CsKMnCl4 (#11); r²SCAN+U+rVV10; Weiss temperature -3.3 K